First-principles data

formula; symmetry; functional; computed bandgap [eV]
SSb2Te2; R3m, rhombohedral; r2SCAN+rVV10; 0.65